## AlB3N4 (space group Imm2), at 0.5 GPa
PBEsol+D3(BJ) results
computed lowest direct band-gap energy E_dir: 3.014 eV

## YAgTe2 (space group P-421m, tetragonal)
PBEsol results
computed lowest direct band-gap energy E_dir: 0.844 eV

## CaSnO2 (space group P4mm)
PBE0@PBE results
computed lowest direct band-gap energy E_dir: 3.066 eV

## Cu2InAlO4 (space group P-3m1, trigonal), +3.6% uniaxial strain along [1-100], other dimensions held
HSE03 results
computed lowest direct band-gap energy E_dir: 2.792 eV